Task: estimate the HSE06@PBE result for a sheet of InTe (space group P63/mmc) (3 layers).
Answer: VBM depth below vacuum 5.1 eV